Relaxed structures from a DFT study of these cases, among others:
- the reaction HCl(g) → HCl(surface, split or whole) on a rearranged form of bare monoclinic ZrO2(001), after adsorbing 0.9 HCl per nm²
- the reaction HCl(g) → HCl(surface, split or whole) on a rearranged form of bare monoclinic ZrO2(001), after adsorbing 2.8 HCl per nm²
- the removal of one surface atom as H2O(g) on a rearranged form of bare monoclinic ZrO2(001), after adsorbing 2.8 HCl per nm²
- the reaction HCl(g) → HCl(surface, split or whole) on a rearranged form of bare monoclinic ZrO2(001), after adsorbing 5.6 HCl per nm²
- the removal of one surface atom as ZrCl4(g) on a rearranged form of bare monoclinic ZrO2(001), after adsorbing 5.6 HCl per nm²
- the removal of one surface atom as H2O(g) on a rearranged form of bare monoclinic ZrO2(001), after adsorbing 5.6 HCl per nm²
- the reaction HCl(g) → HCl(surface, split or whole) on a rearranged form of bare monoclinic ZrO2(001), after adsorbing 8.4 HCl per nm²
- the removal of one surface atom as ZrCl4(g) on a rearranged form of bare monoclinic ZrO2(001), after adsorbing 8.4 HCl per nm²

They can include metastable forms and reference structures, such as a clean host or a free molecule. Learned potentials proposed many of the starting structures, and made any amorphous part.

The surface at one coverage (ClHO64Zr32), relaxed in r2SCAN+rVV10 with the first 24 atoms held:
98
Lattice="10.2553 0 0 0 10.4642 0 0 0 29" pbc="T T F"
O 4.068 3.734 2
O 9.196 3.734 2
O 4.068 8.966 2
O 9.196 8.966 2
O 1.314 1.067 2.239
O 6.441 1.067 2.239
O 1.314 6.299 2.239
O 6.441 6.299 2.239
Zr 2.827 5.001 2.896
Zr 7.954 5.001 2.896
Zr 2.827 10.233 2.896
Zr 7.954 10.233 2.896
Zr 0.121 2.426 3.085
Zr 5.249 2.426 3.085
Zr 0.121 7.658 3.085
Zr 5.249 7.658 3.085
O 1.55 3.726 3.686
O 6.678 3.726 3.686
O 1.55 8.959 3.686
O 6.678 8.959 3.686
O 3.697 1.302 3.989
O 8.825 1.302 3.989
O 3.697 6.534 3.989
O 8.825 6.534 3.989
O 3.963 3.99 4.573
O 9.087 3.991 4.586
O 3.953 9.217 4.607
O 9.08 9.224 4.611
O 0.929 1.571 4.965
O 6.065 1.567 4.956
O 0.93 6.811 4.983
O 6.057 6.808 4.98
Zr 2.517 2.812 5.478
Zr 7.642 2.813 5.483
Zr 2.495 8.066 5.511
Zr 7.619 8.066 5.503
Zr 4.822 0.224 5.808
Zr 9.944 0.229 5.817
Zr 4.805 5.45 5.808
Zr 9.937 5.455 5.815
O 1.228 4.157 6.336
O 6.352 4.151 6.339
O 1.222 9.396 6.361
O 6.356 9.394 6.365
O 3.267 1.278 6.698
O 8.407 1.304 6.721
O 8.38 6.549 6.746
O 3.241 6.524 6.76
O 3.655 3.868 7.118
O 8.776 3.888 7.154
O 3.596 9.079 7.231
O 8.725 9.112 7.235
O 5.695 1.063 7.62
O 0.563 1.074 7.653
O 5.608 6.248 7.682
O 0.485 6.265 7.69
Zr 2.125 4.972 8.11
Zr 7.232 4.979 8.112
Zr 2.115 10.243 8.141
Zr 7.2 10.236 8.163
Zr 4.519 2.501 8.463
Zr 9.628 2.489 8.468
Zr 4.33 7.57 8.546
Zr 9.494 7.636 8.498
O 0.911 3.687 9.049
O 0.677 9.024 9.046
O 5.801 8.977 9.036
O 6.086 3.653 9.068
O 3.036 1.297 9.312
O 8.115 1.335 9.345
O 2.703 6.51 9.435
O 7.907 6.531 9.391
O 3.398 3.937 9.692
O 8.452 3.993 9.768
O 3.107 9.202 9.9
O 8.217 9.183 9.912
O 5.474 1.555 10.319
O 0.231 1.655 10.395
O 0.051 6.808 10.427
O 5.096 6.784 10.388
Zr 7.15 2.64 10.83
Zr 1.998 2.669 10.767
Zr 6.562 8.083 10.866
Zr 1.523 8.161 10.886
Zr 4.196 0.181 10.978
Zr 9.291 0.154 10.978
Zr 8.821 5.644 11.072
Zr 3.488 5.534 11.2
O 1.992 4.323 11.822
O 0.387 9.449 11.849
O 5.506 9.402 11.843
O 7.947 1.187 11.947
O 2.939 1.308 11.937
O 7.72 6.896 12.023
O 2.68 7.095 12.073
O 8.348 3.948 12.242
Cl 5.359 4.094 12.296
H 8.109 3.953 13.174

The surface at one coverage (Cl3H3O64Zr32), relaxed in r2SCAN+rVV10 with the first 24 atoms held:
102
Lattice="10.2553 0 0 0 10.4642 0 0 0 29" pbc="T T F"
O 4.068 3.734 2
O 9.196 3.734 2
O 4.068 8.966 2
O 9.196 8.966 2
O 1.314 1.067 2.239
O 6.441 1.067 2.239
O 1.314 6.299 2.239
O 6.441 6.299 2.239
Zr 2.827 5.001 2.896
Zr 7.954 5.001 2.896
Zr 2.827 10.233 2.896
Zr 7.954 10.233 2.896
Zr 0.121 2.426 3.085
Zr 5.249 2.426 3.085
Zr 0.121 7.658 3.085
Zr 5.249 7.658 3.085
O 1.55 3.726 3.686
O 6.678 3.726 3.686
O 1.55 8.959 3.686
O 6.678 8.959 3.686
O 3.697 1.302 3.989
O 8.825 1.302 3.989
O 3.697 6.534 3.989
O 8.825 6.534 3.989
O 3.951 3.976 4.593
O 9.083 3.992 4.593
O 3.942 9.209 4.609
O 9.081 9.219 4.622
O 6.099 1.536 4.891
O 0.955 1.553 4.931
O 0.933 6.809 4.981
O 6.071 6.794 4.981
Zr 2.485 2.826 5.503
Zr 7.64 2.803 5.478
Zr 2.481 8.074 5.522
Zr 7.612 8.085 5.524
Zr 4.824 0.243 5.761
Zr 9.967 0.231 5.811
Zr 4.82 5.439 5.804
Zr 9.921 5.47 5.826
O 6.306 4.07 6.396
O 1.203 4.157 6.378
O 1.222 9.391 6.407
O 6.316 9.39 6.37
O 3.306 1.303 6.721
O 8.482 1.352 6.698
O 3.269 6.538 6.74
O 8.38 6.569 6.763
O 3.627 3.888 7.157
O 8.761 3.92 7.158
O 3.586 9.113 7.264
O 8.682 9.142 7.264
O 5.771 1.166 7.459
O 0.665 1.141 7.563
O 5.624 6.205 7.665
O 0.503 6.308 7.673
Zr 2.13 5.043 8.138
Zr 7.203 4.903 8.166
Zr 2.115 10.282 8.189
Zr 7.132 10.252 8.193
Zr 4.555 2.485 8.39
Zr 9.651 2.484 8.422
Zr 4.381 7.585 8.49
Zr 9.445 7.62 8.511
O 5.87 8.894 9.027
O 0.921 3.732 9.115
O 0.651 9.08 9.07
O 6.016 3.627 9.19
O 8.251 1.223 9.278
O 3.106 1.423 9.392
O 7.904 6.435 9.404
O 2.77 6.618 9.395
O 8.497 3.823 9.757
O 3.323 4.084 9.75
O 8.253 9.088 9.939
O 5.698 1.147 9.974
O 3.155 9.27 9.961
O 0.43 1.491 10.179
O 5.203 6.706 10.315
O 0.031 6.798 10.349
Zr 1.985 2.723 10.688
Zr 9.481 0.04 10.847
Zr 7.16 2.414 10.825
Zr 1.577 8.058 10.8
Zr 6.685 7.97 10.883
Zr 4.365 0.155 11.069
Zr 8.846 5.489 11.094
Zr 3.766 5.602 11.265
O 5.514 9.256 11.829
O 0.635 9.48 11.833
O 8.299 1.179 11.88
O 7.305 4.215 11.907
O 2.596 1.01 11.95
O 2.514 6.837 12.034
O 7.922 6.922 12.022
H 1.883 0.35 12.099
O 3.09 3.773 12.157
Cl 0.218 3.968 12.324
H 6.691 4.547 12.594
Cl 5.411 1.929 12.719
H 3.131 3.591 13.101
Cl 5.146 5.747 13.312

The surface at one coverage (Cl3H3O64Zr32), relaxed in r2SCAN+rVV10 with the first 24 atoms held:
102
Lattice="10.2553 0 0 0 10.4642 0 0 0 29" pbc="T T F"
O 4.068 3.734 2
O 9.196 3.734 2
O 4.068 8.966 2
O 9.196 8.966 2
O 1.314 1.067 2.239
O 6.441 1.067 2.239
O 1.314 6.299 2.239
O 6.441 6.299 2.239
Zr 2.827 5.001 2.896
Zr 7.954 5.001 2.896
Zr 2.827 10.233 2.896
Zr 7.954 10.233 2.896
Zr 0.121 2.426 3.085
Zr 5.249 2.426 3.085
Zr 0.121 7.658 3.085
Zr 5.249 7.658 3.085
O 1.55 3.726 3.686
O 6.678 3.726 3.686
O 1.55 8.959 3.686
O 6.678 8.959 3.686
O 3.697 1.302 3.989
O 8.825 1.302 3.989
O 3.697 6.534 3.989
O 8.825 6.534 3.989
O 3.958 3.976 4.595
O 9.079 3.996 4.595
O 3.942 9.215 4.612
O 9.082 9.21 4.615
O 6.09 1.548 4.905
O 0.956 1.558 4.93
O 0.925 6.82 4.981
O 6.072 6.791 4.981
Zr 2.488 2.835 5.503
Zr 7.633 2.816 5.485
Zr 2.478 8.077 5.518
Zr 7.612 8.08 5.522
Zr 9.977 0.218 5.795
Zr 4.813 0.253 5.77
Zr 4.826 5.435 5.809
Zr 9.916 5.477 5.827
O 1.227 4.199 6.328
O 6.31 4.083 6.409
O 1.231 9.389 6.401
O 6.318 9.396 6.357
O 3.295 1.313 6.729
O 8.472 1.335 6.696
O 3.278 6.55 6.743
O 8.362 6.567 6.789
O 3.637 3.897 7.175
O 8.75 3.918 7.16
O 3.594 9.131 7.272
O 8.691 9.133 7.254
O 0.655 1.112 7.54
O 5.754 1.16 7.488
O 5.631 6.218 7.672
O 0.495 6.313 7.668
Zr 2.128 5.049 8.125
Zr 7.205 4.931 8.199
Zr 2.122 10.306 8.205
Zr 7.157 10.252 8.157
Zr 9.635 2.436 8.379
Zr 4.535 2.482 8.433
Zr 4.364 7.588 8.472
Zr 9.436 7.604 8.536
O 0.915 3.686 8.964
O 5.897 8.877 9.016
O 0.646 9.088 9.08
O 6.01 3.662 9.232
O 8.208 1.21 9.283
O 3.102 1.404 9.403
O 2.772 6.639 9.395
O 7.948 6.397 9.497
O 8.53 3.763 9.737
O 3.25 4.117 9.787
O 8.249 9.078 9.926
O 5.651 1.209 10.016
O 3.162 9.288 9.976
O 0.399 1.489 10.155
O 5.204 6.726 10.3
O 0.083 6.786 10.329
Zr 9.485 0.034 10.841
Zr 7.165 2.414 10.841
Zr 1.808 2.879 10.783
Zr 6.628 8.027 10.82
Zr 1.591 8.082 10.804
Zr 4.272 0.256 11.069
Zr 9.196 5.205 11.053
Zr 3.746 5.614 11.265
O 0.406 4.082 11.598
O 5.5 9.305 11.746
O 0.653 9.51 11.836
O 8.299 1.175 11.882
O 2.54 1.111 11.982
O 7.546 4.202 11.977
H 1.844 0.432 12.127
O 2.542 6.885 12.051
O 3.059 3.852 12.23
H 6.923 4.566 12.636
Cl 8.314 7.19 12.602
Cl 5.42 1.991 12.752
H 3.237 3.596 13.139
Cl 5.275 5.775 13.218

The surface at one coverage (Cl6H6O64Zr32), relaxed in r2SCAN+rVV10 with the first 24 atoms held:
108
Lattice="10.2553 0 0 0 10.4642 0 0 0 29" pbc="T T F"
O 4.068 3.734 2
O 9.196 3.734 2
O 4.068 8.966 2
O 9.196 8.966 2
O 1.314 1.067 2.239
O 6.441 1.067 2.239
O 1.314 6.299 2.239
O 6.441 6.299 2.239
Zr 2.827 5.001 2.896
Zr 7.954 5.001 2.896
Zr 2.827 10.233 2.896
Zr 7.954 10.233 2.896
Zr 0.121 2.426 3.085
Zr 5.249 2.426 3.085
Zr 0.121 7.658 3.085
Zr 5.249 7.658 3.085
O 1.55 3.726 3.686
O 6.678 3.726 3.686
O 1.55 8.959 3.686
O 6.678 8.959 3.686
O 3.697 1.302 3.989
O 8.825 1.302 3.989
O 3.697 6.534 3.989
O 8.825 6.534 3.989
O 3.958 3.991 4.604
O 9.084 3.984 4.593
O 3.958 9.224 4.604
O 9.084 9.216 4.593
O 0.936 1.577 4.966
O 6.05 1.594 4.979
O 0.936 6.809 4.966
O 6.05 6.826 4.979
Zr 2.504 2.832 5.499
Zr 7.617 2.847 5.497
Zr 2.504 8.064 5.499
Zr 7.617 8.079 5.497
Zr 4.808 0.233 5.82
Zr 9.941 0.227 5.8
Zr 4.808 5.465 5.82
Zr 9.941 5.459 5.8
O 1.233 4.173 6.32
O 6.381 4.215 6.319
O 1.233 9.405 6.32
O 6.381 9.448 6.319
O 3.261 1.321 6.765
O 8.386 1.328 6.756
O 3.261 6.553 6.765
O 8.386 6.56 6.756
O 3.624 3.89 7.217
O 8.756 3.906 7.2
O 3.624 9.122 7.217
O 8.756 9.138 7.199
O 0.513 1.018 7.623
O 0.513 6.25 7.623
O 5.65 1.047 7.655
O 5.65 6.279 7.655
Zr 2.075 4.973 8.147
Zr 7.242 5.037 8.138
Zr 2.075 10.205 8.147
Zr 7.242 10.269 8.138
Zr 4.373 2.376 8.51
Zr 9.526 2.396 8.456
Zr 4.373 7.608 8.51
Zr 9.526 7.628 8.456
O 0.87 3.593 8.98
O 5.964 3.682 8.952
O 0.87 8.825 8.98
O 5.964 8.914 8.951
O 2.857 1.216 9.435
O 8.005 1.315 9.448
O 2.857 6.448 9.435
O 8.005 6.548 9.448
O 3.232 3.84 9.883
O 8.381 4 9.874
O 3.232 9.073 9.883
O 8.381 9.232 9.874
O 0.159 1.521 10.198
O 0.159 6.753 10.198
O 5.28 1.586 10.315
O 5.28 6.819 10.315
Zr 1.672 2.679 10.847
Zr 6.779 2.928 10.799
Zr 1.672 7.911 10.847
Zr 6.779 8.16 10.799
Zr 4.12 0.058 11.044
Zr 4.12 5.29 11.044
Zr 9.105 0.285 11.127
Zr 9.105 5.517 11.127
O 0.595 4.331 11.479
O 0.596 9.564 11.479
O 5.664 4.264 11.623
O 5.664 9.497 11.623
O 7.585 1.41 12.012
O 3.045 1.555 11.987
O 7.583 6.641 12.011
O 3.045 6.787 11.987
H 0.875 4.542 12.391
H 0.875 9.775 12.391
H 2.822 1.492 12.924
H 2.822 6.725 12.924
H 7.668 1.5 12.969
Cl 0.289 1.603 13.038
Cl 8.264 4.046 13.013
H 7.666 6.73 12.969
Cl 0.29 6.835 13.037
Cl 8.262 9.278 13.012
Cl 3.014 4.159 13.094
Cl 3.016 9.391 13.094

The surface at one coverage (Cl9H9O64Zr32), relaxed in r2SCAN+rVV10 with the first 24 atoms held:
114
Lattice="10.2553 0 0 0 10.4642 0 0 0 29" pbc="T T F"
O 4.068 3.734 2
O 9.196 3.734 2
O 4.068 8.966 2
O 9.196 8.966 2
O 1.314 1.067 2.239
O 6.441 1.067 2.239
O 1.314 6.299 2.239
O 6.441 6.299 2.239
Zr 2.827 5.001 2.896
Zr 7.954 5.001 2.896
Zr 2.827 10.233 2.896
Zr 7.954 10.233 2.896
Zr 0.121 2.426 3.085
Zr 5.249 2.426 3.085
Zr 0.121 7.658 3.085
Zr 5.249 7.658 3.085
O 1.55 3.726 3.686
O 6.678 3.726 3.686
O 1.55 8.959 3.686
O 6.678 8.959 3.686
O 3.697 1.302 3.989
O 8.825 1.302 3.989
O 3.697 6.534 3.989
O 8.825 6.534 3.989
O 3.959 3.987 4.595
O 9.085 3.987 4.596
O 3.959 9.219 4.593
O 9.086 9.22 4.595
O 0.93 1.581 4.972
O 6.061 1.579 4.969
O 0.931 6.813 4.972
O 6.06 6.811 4.971
Zr 2.499 2.836 5.495
Zr 7.626 2.835 5.497
Zr 2.5 8.068 5.494
Zr 7.627 8.067 5.495
Zr 4.813 0.225 5.807
Zr 9.941 0.225 5.811
Zr 4.814 5.457 5.811
Zr 9.941 5.456 5.811
O 1.238 4.181 6.332
O 6.363 4.177 6.337
O 1.238 9.415 6.331
O 6.364 9.412 6.333
O 3.261 1.315 6.75
O 8.387 1.315 6.756
O 3.26 6.547 6.75
O 8.388 6.547 6.752
O 3.626 3.892 7.193
O 8.751 3.892 7.197
O 3.626 9.124 7.189
O 8.75 9.125 7.193
O 0.516 1.034 7.646
O 5.649 1.04 7.637
O 0.517 6.264 7.645
O 5.646 6.267 7.644
Zr 2.105 5.005 8.142
Zr 7.231 5.007 8.145
Zr 2.106 10.239 8.14
Zr 7.229 10.239 8.139
Zr 4.393 2.395 8.477
Zr 9.514 2.393 8.481
Zr 4.385 7.625 8.476
Zr 9.516 7.624 8.475
O 0.836 3.652 8.994
O 5.961 3.663 9.008
O 0.836 8.887 8.991
O 5.962 8.889 8.998
O 2.837 1.324 9.397
O 7.957 1.318 9.413
O 2.828 6.556 9.397
O 7.957 6.557 9.401
O 3.232 3.962 9.844
O 8.359 3.963 9.847
O 3.234 9.19 9.834
O 8.359 9.197 9.838
O 0.074 1.542 10.284
O 5.224 1.532 10.268
O 0.071 6.781 10.284
O 5.201 6.774 10.283
Zr 1.724 2.752 10.735
Zr 6.854 2.754 10.745
Zr 1.726 7.982 10.73
Zr 6.85 7.981 10.734
Zr 4.018 0.203 11.172
Zr 9.125 0.198 11.169
Zr 4.009 5.432 11.19
Zr 9.131 5.44 11.191
O 0.322 4 11.616
O 5.441 3.982 11.635
O 5.47 9.236 11.629
O 0.341 9.255 11.609
O 2.276 1.042 11.814
O 2.267 6.27 11.823
O 7.39 6.277 11.833
O 7.419 1.062 11.867
H 5.585 4.021 12.596
H 0.49 4.062 12.573
H 0.516 9.319 12.564
H 5.639 9.317 12.583
H 1.945 0.957 12.726
H 1.865 6.165 12.707
H 6.977 6.161 12.712
H 7.08 0.979 12.778
Cl 2.817 3.646 12.892
Cl 7.963 3.66 12.895
Cl 2.839 8.868 12.876
Cl 7.99 8.881 12.874
Cl 4.857 1.037 13.379
Cl 10.084 1.048 13.409
Cl 4.901 6.249 13.413
Cl 10.038 6.259 13.409
H 8.595 1.073 15.104
Cl 7.474 1.046 15.746

The surface at one coverage (Cl9H9O64Zr32), relaxed in r2SCAN+rVV10 with the first 24 atoms held:
114
Lattice="10.2553 0 0 0 10.4642 0 0 0 29" pbc="T T F"
O 4.068 3.734 2
O 9.196 3.734 2
O 4.068 8.966 2
O 9.196 8.966 2
O 1.314 1.067 2.239
O 6.441 1.067 2.239
O 1.314 6.299 2.239
O 6.441 6.299 2.239
Zr 2.827 5.001 2.896
Zr 7.954 5.001 2.896
Zr 2.827 10.233 2.896
Zr 7.954 10.233 2.896
Zr 0.121 2.426 3.085
Zr 5.249 2.426 3.085
Zr 0.121 7.658 3.085
Zr 5.249 7.658 3.085
O 1.55 3.726 3.686
O 6.678 3.726 3.686
O 1.55 8.959 3.686
O 6.678 8.959 3.686
O 3.697 1.302 3.989
O 8.825 1.302 3.989
O 3.697 6.534 3.989
O 8.825 6.534 3.989
O 3.959 3.989 4.603
O 9.087 3.991 4.6
O 3.962 9.218 4.571
O 9.085 9.216 4.599
O 0.929 1.585 4.978
O 6.056 1.586 4.966
O 0.927 6.812 4.979
O 6.055 6.817 4.984
Zr 2.499 2.838 5.504
Zr 7.625 2.837 5.494
Zr 2.507 8.063 5.479
Zr 7.626 8.073 5.51
Zr 4.802 0.226 5.792
Zr 9.944 0.219 5.806
Zr 4.825 5.449 5.822
Zr 9.941 5.456 5.821
O 1.251 4.194 6.336
O 6.372 4.184 6.34
O 1.241 9.407 6.326
O 6.365 9.425 6.328
O 3.243 1.306 6.746
O 8.388 1.302 6.72
O 3.261 6.546 6.76
O 8.388 6.545 6.777
O 3.634 9.119 7.133
O 3.635 3.885 7.215
O 8.758 3.885 7.202
O 8.742 9.114 7.211
O 5.624 1.036 7.619
O 0.496 1.015 7.664
O 0.513 6.247 7.671
O 5.649 6.266 7.668
Zr 2.109 10.246 8.111
Zr 7.234 10.291 8.127
Zr 2.11 5 8.158
Zr 7.243 5.002 8.17
Zr 4.366 7.642 8.435
Zr 4.425 2.397 8.501
Zr 9.496 2.387 8.481
Zr 9.502 7.605 8.505
O 0.888 3.596 8.983
O 6.005 3.627 8.999
O 0.822 8.899 9.001
O 5.934 8.946 9.008
O 7.866 1.431 9.276
O 2.869 1.327 9.415
O 2.848 6.565 9.424
O 7.948 6.519 9.473
O 3.244 9.205 9.699
O 8.309 9.144 9.829
O 3.262 3.984 9.872
O 8.395 3.991 9.869
O 5.284 1.507 10.311
O 0.053 1.652 10.344
O 0.115 6.793 10.307
O 5.206 6.82 10.284
H 8.93 9.525 10.489
Zr 6.941 2.684 10.731
Zr 1.77 2.763 10.739
Zr 1.737 8.055 10.739
Zr 6.657 8.093 10.802
H 10.079 0.884 10.892
Zr 4.039 0.104 11.143
Zr 3.994 5.478 11.201
Zr 9.116 5.516 11.192
O 5.554 4.084 11.533
O 0.451 4.145 11.557
O 2.253 1.007 11.806
O 2.31 6.38 11.909
O 5.653 9.393 11.906
O 7.853 6.951 12.036
Cl 0.062 9.36 12.061
O 3.01 8.941 12.162
Cl 7.804 0.823 12.283
H 5.858 4.319 12.429
H 0.641 4.344 12.495
H 1.927 0.727 12.67
H 1.774 6.244 12.73
Cl 2.935 3.625 12.927
Cl 7.998 3.835 12.863
O 4.643 0.989 12.981
H 7.919 7.168 12.992
H 3.205 8.636 13.062
H 4.225 1.788 13.337
Cl 5.016 6.354 13.3
Cl 10.195 6.123 13.546
Zr 6.001 10.195 13.977
Cl 7.742 8.633 14.548
Cl 4.202 9.161 15.139
Cl 6.507 1.485 15.454

The surface at one coverage (Cl12H12O64Zr32), relaxed in r2SCAN+rVV10 with the first 24 atoms held:
120
Lattice="10.2553 0 0 0 10.4642 0 0 0 29" pbc="T T F"
O 4.068 3.734 2
O 9.196 3.734 2
O 4.068 8.966 2
O 9.196 8.966 2
O 1.314 1.067 2.239
O 6.441 1.067 2.239
O 1.314 6.299 2.239
O 6.441 6.299 2.239
Zr 2.827 5.001 2.896
Zr 7.954 5.001 2.896
Zr 2.827 10.233 2.896
Zr 7.954 10.233 2.896
Zr 0.121 2.426 3.085
Zr 5.249 2.426 3.085
Zr 0.121 7.658 3.085
Zr 5.249 7.658 3.085
O 1.55 3.726 3.686
O 6.678 3.726 3.686
O 1.55 8.959 3.686
O 6.678 8.959 3.686
O 3.697 1.302 3.989
O 8.825 1.302 3.989
O 3.697 6.534 3.989
O 8.825 6.534 3.989
O 3.963 3.99 4.585
O 9.09 3.986 4.601
O 3.96 9.216 4.591
O 9.085 9.218 4.594
O 0.931 1.58 4.967
O 6.061 1.581 4.969
O 0.926 6.81 4.981
O 6.054 6.82 4.988
Zr 2.497 2.841 5.487
Zr 7.628 2.837 5.495
Zr 2.504 8.06 5.489
Zr 7.634 8.06 5.502
Zr 4.819 0.221 5.808
Zr 9.941 0.224 5.801
Zr 4.814 5.449 5.81
Zr 9.945 5.451 5.831
O 1.242 4.175 6.35
O 6.391 4.208 6.319
O 1.231 9.407 6.327
O 6.369 9.398 6.342
O 3.255 1.319 6.745
O 8.384 1.308 6.75
O 3.279 6.547 6.724
O 8.376 6.539 6.775
O 3.639 3.9 7.162
O 8.758 3.885 7.202
O 3.619 9.123 7.19
O 8.761 9.109 7.202
O 0.512 1.035 7.631
O 5.641 1.014 7.622
O 0.495 6.239 7.671
O 5.629 6.239 7.715
Zr 2.078 10.217 8.134
Zr 7.24 10.263 8.131
Zr 2.132 4.998 8.171
Zr 7.233 4.995 8.151
Zr 4.348 2.386 8.439
Zr 9.521 2.399 8.478
Zr 4.375 7.631 8.474
Zr 9.529 7.619 8.5
O 5.994 3.569 8.91
O 0.802 3.689 9.021
O 0.861 8.844 9.011
O 5.961 8.944 9.043
O 2.753 6.638 9.275
O 2.839 1.251 9.407
O 7.973 1.348 9.415
O 7.96 6.576 9.47
O 3.213 3.828 9.789
O 3.261 9.18 9.827
O 8.407 9.225 9.829
O 8.289 3.992 9.868
O 0.176 1.517 10.227
O 5.226 1.522 10.224
O 0.117 6.742 10.357
O 5.131 7.011 10.408
Zr 1.723 2.805 10.744
H 5.128 6.087 10.719
Zr 1.83 7.863 10.713
Zr 6.768 2.763 10.752
H 4.374 4.192 10.758
Zr 6.882 8.113 10.77
Zr 4.002 0.178 11.076
Zr 9.252 0.204 11.142
Zr 9.036 5.471 11.19
O 5.252 4.344 11.252
O 0.212 3.973 11.581
O 0.556 9.306 11.57
O 5.639 9.512 11.716
O 7.575 1.141 11.845
O 2.41 1.131 11.877
O 7.272 6.366 11.879
O 2.338 6.149 12.016
H 5.082 4.55 12.21
H 0.169 3.799 12.538
H 0.749 9.423 12.515
H 1.565 5.952 12.616
H 3.118 6.143 12.608
H 5.773 9.549 12.686
H 2.142 1.102 12.813
H 7.462 1.168 12.806
H 7.039 6.247 12.813
Cl 3.078 8.835 12.833
Cl 8.189 8.887 12.829
Cl 7.776 3.784 12.868
Cl 5.098 1.788 13.105
Cl 2.333 3.564 13.32
Cl 10.084 1.097 13.368
Cl 9.994 6.204 13.426
Cl 4.89 5.433 14
Cl 5.752 9.388 15.065
Zr 4.12 3.255 15.191
H 4.73 10.147 15.347
Cl 3.063 1.133 15.661
Cl 6.214 2.912 16.163
Cl 2.946 4.48 16.779

The surface at one coverage (Cl12H12O64Zr32), relaxed in r2SCAN+rVV10 with the first 24 atoms held:
120
Lattice="10.2553 0 0 0 10.4642 0 0 0 29" pbc="T T F"
O 4.068 3.734 2
O 9.196 3.734 2
O 4.068 8.966 2
O 9.196 8.966 2
O 1.314 1.067 2.239
O 6.441 1.067 2.239
O 1.314 6.299 2.239
O 6.441 6.299 2.239
Zr 2.827 5.001 2.896
Zr 7.954 5.001 2.896
Zr 2.827 10.233 2.896
Zr 7.954 10.233 2.896
Zr 0.121 2.426 3.085
Zr 5.249 2.426 3.085
Zr 0.121 7.658 3.085
Zr 5.249 7.658 3.085
O 1.55 3.726 3.686
O 6.678 3.726 3.686
O 1.55 8.959 3.686
O 6.678 8.959 3.686
O 3.697 1.302 3.989
O 8.825 1.302 3.989
O 3.697 6.534 3.989
O 8.825 6.534 3.989
O 3.957 3.983 4.596
O 9.089 3.991 4.603
O 3.961 9.219 4.574
O 9.084 9.216 4.603
O 0.931 1.582 4.973
O 6.05 1.591 4.979
O 0.928 6.811 4.974
O 6.065 6.814 4.965
Zr 2.497 2.837 5.502
Zr 7.629 2.833 5.495
Zr 2.499 8.069 5.477
Zr 7.625 8.074 5.513
Zr 4.803 0.224 5.802
Zr 9.94 0.224 5.809
Zr 4.832 5.449 5.8
Zr 9.936 5.463 5.821
O 1.244 4.194 6.337
O 6.375 4.18 6.329
O 1.231 9.406 6.336
O 6.374 9.434 6.324
O 8.387 1.302 6.723
O 3.267 6.548 6.748
O 3.241 1.312 6.755
O 8.395 6.553 6.785
O 3.622 9.127 7.128
O 3.633 3.886 7.207
O 8.753 3.894 7.216
O 8.752 9.117 7.224
O 5.669 6.274 7.603
O 0.51 1.04 7.651
O 5.599 1 7.659
O 0.527 6.273 7.656
Zr 2.103 5.007 8.145
Zr 2.103 10.257 8.112
Zr 7.23 4.997 8.164
Zr 7.234 10.275 8.152
Zr 4.375 7.632 8.395
Zr 4.423 2.406 8.504
Zr 9.491 2.386 8.493
Zr 9.52 7.613 8.514
O 0.868 3.639 9.002
O 6.011 3.617 8.971
O 0.834 8.904 9.021
O 5.975 8.86 8.965
O 7.85 1.444 9.27
O 2.86 1.325 9.441
O 2.849 6.578 9.424
O 7.96 6.513 9.49
O 3.276 9.23 9.707
O 3.25 3.989 9.842
O 8.32 9.118 9.843
O 8.393 3.989 9.918
O 5.243 6.696 10.134
O 0.105 1.594 10.292
O 0.153 6.752 10.304
O 5.251 1.569 10.358
H 8.879 9.561 10.513
Zr 1.767 2.784 10.747
Zr 6.689 7.905 10.737
Zr 6.933 2.696 10.771
Zr 1.756 8.079 10.755
H 9.817 1.216 11.011
Zr 3.992 0.155 11.133
Zr 3.96 5.487 11.152
Zr 9.178 5.492 11.229
O 5.55 4.139 11.488
O 5.768 9.492 11.61
O 0.366 4.013 11.661
O 2.309 1.113 11.893
O 2.32 6.426 11.925
O 8.032 7.041 12.044
O 3.088 8.975 12.149
Cl 8.04 0.967 12.2
Cl 0.111 9.23 12.175
H 5.844 4.353 12.392
H 0.579 4.203 12.597
H 6.036 9.605 12.552
H 1.78 6.251 12.738
H 2.15 1.1 12.856
Cl 2.967 3.769 12.879
Cl 7.876 3.961 12.965
Cl 5.202 6.657 13.032
H 8.074 7.21 12.999
H 3.139 8.801 13.106
Cl 4.791 1.072 13.448
Cl 10.243 6.048 13.609
H 0.296 0.17 14.099
Cl 7.106 9.069 14.428
H 7.653 1.306 14.618
Cl 0.774 1.238 14.653
Cl 3.556 8.968 15.361
O 7.159 1.373 15.452
H 6.944 2.303 15.599
Zr 5.468 10.338 15.82
Cl 4.469 1.83 16.732
Cl 6.211 9.392 17.811
